First-principles data

Crystal, Case, Method, Remark, "log10 uptake-rate ratio, Ru(0001) over La2O3, at 150 °C (lower bound)", "log10 uptake-rate ratio, Ru(0001) over La2O3, at 250 °C (lower bound)", "log10 uptake-rate ratio, Ru(0001) over La2O3, at 350 °C (lower bound)", "Maximum log10 ratio of uptake rates, Ru(0001) over La2O3, at 150 °C (upper bound)", "Maximum log10 ratio of uptake rates, Ru(0001) over La2O3, at 250 °C (upper bound)", "Maximum log10 ratio of uptake rates, Ru(0001) over La2O3, at 350 °C (upper bound)"
"bare Ru(0001) versus hydroxylated hexagonal La2O3(0001), with 10.0 OH per nm²", "initial uptake of tricarbonyl(2,3-dimethylbutadiene)ruthenium with no inhibitor, p_precursor = 10 Pa", transition-state theory on rev-vdW-DF2//r2SCAN+rVV10 (no better than guessing on published processes), "this method missed its lab check on sticking probabilities; first steps on ideal surfaces, not a film's selectivity; the limits are for a further step that takes 1 s or no time; the slab has a lower form; this approach missed its lab check on selectivity; uptake on Ru(0001) may be too high", 6.4, 6.4, 6.4, 9.2, 11.4, 12.3